{"compound": "orthorhombic InGaAl2Sb4", "space_group": "No. 25", "method": "PET-MAD-S 1.6 (machine-learned potential)", "bulk modulus [GPa]": 48}